Simulation summary

With r2SCAN+rVV10, we obtain for Rb3TlTe4 (Immm, No. 71) a b-axis electron effective mass of 0.13 mₑ, an effective mass of electrons along the crystallographic a axis of 2.1 mₑ and an electron effective mass along the c axis of 27 mₑ. With r2SCAN+rVV10, we obtain for C12H17ClN3O6 (Fdd2, No. 43) an electron effective mass along the c axis of 5.1 mₑ, an effective mass of electrons along the crystallographic a axis of 7.4 mₑ and a b-axis electron effective mass of 32 mₑ. With r2SCAN+U, we obtain for Mo(S2O5)(SO4) (Cc, No. 9) a CB effective mass me* at 9° from the a* direction of 2.1 mₑ, an effective mass of electrons at an angle of 9° to the crystallographic c axis of 12 mₑ and a b-axis electron effective mass of 15 mₑ. With DFT-r2SCAN, we obtain for NaMgAsO4 (Pnma, No. 62) an electron effective mass along the c axis of 0.43 mₑ, an effective mass of electrons along the crystallographic a axis of 0.47 mₑ and a b-axis electron effective mass of 0.47 mₑ. Calculations on Cs3LaNb2O8 (P-3m1, No. 164) with DFT-r2SCAN yield an electron effective mass in the ab plane of 0.86 mₑ and an electron effective mass along the c axis of 1.9 mₑ. With DFT-r2SCAN, we obtain for Cs2AgAl3F12 (R-3m, No. 166) an electron effective mass in the ab plane of 0.65 mₑ and an electron effective mass along the c axis of 0.69 mₑ. Calculations on RhSi3P3 (P21) with DFT-r2SCAN yield a b-axis electron effective mass of 0.30 mₑ, a CB effective mass me* at 28° from the a* direction of 0.91 mₑ and a me* at 3° from [10−1] of 1.8 mₑ. With r2SCAN+rVV10, we obtain for Na3Sr2EuSb2As (Amm2, No. 38) an effective mass of electrons along the crystallographic a axis of 0.11 mₑ, a b-axis electron effective mass of 1.2 mₑ and an electron effective mass along the c axis of 1.2 mₑ. With r2SCAN+rVV10, we obtain for Ag2In2SeS3 (C2) a CB effective mass me* at 16° from the a* direction of 0.12 mₑ, a b-axis electron effective mass of 0.13 mₑ and an effective mass of electrons at an angle of 16° to the crystallographic c axis of 0.14 mₑ. With DFT-r2SCAN, we obtain for Ho3CuGeS7 (P63, No. 173) an electron effective mass in the ab plane of 1.0 mₑ and an electron effective mass along the c axis of 0.44 mₑ. With DFT-r2SCAN, we obtain for Ba2WMoO8 (I-4, No. 82) an electron effective mass in the ab plane of 3.5 mₑ and an electron effective mass along the c axis of 11 mₑ. Calculations on GdRuO4 (P-1) with DFT-r2SCAN yield an electron effective mass at 3° from the b axis of 0.43 mₑ, an effective electron mass at 3° to the a direction of 2.5 mₑ and an electron effective mass perpendicular to the ab plane of 48 mₑ.